Computed values

When triclinic Mn8O10Cl3 (P1) is calculated with r2SCAN+U shifted to the HSE06 gap, the refractive index at long wavelengths is 2.11, the electronic permittivity is 4.45, the refractive index at 589 nm is 2.21, the birefringence at long wavelengths is 0.027, the birefringence at 589 nm is 0.053 and the onset of direct absorption at 1 per μm is 2.52 eV.